Computed values

Crystal, Symmetry, System, Functional, Isotropic ¹³C hyperfine coupling a [MHz], Axial ¹³C hyperfine coupling b (A∥ = a + 2b) [MHz], Net spin on the atom (in its Voronoi cell) [electrons], Net s spin on the atom (in its PAW sphere) [electrons], Net p spin on the atom (in its PAW sphere) [electrons]
C, Fd-3m, "Na on C's site, charge -1, spin 1, about C2v symmetry, nucleus: C with 4 C at 1.52 to 1.55 Å, 2.25 Å from the atom with the most spin, mean of 4 alike", HSE06 hybrid DFT, 20.6, 2.37, 0.038, 0.006, 0.021
4H-silicon carbide, -, "vacancy–S defect pair (v_Si–S_C), 4H polytype, charge 0, spin 1, on the hexagonal site of C and the hexagonal site of Si, about Cs symmetry, nucleus: C with 3 Si at 1.83 Å, with the most spin, mean of 2 alike", HSE06 hybrid DFT, 55.9, 24.8, 0.564, 0.025, 0.284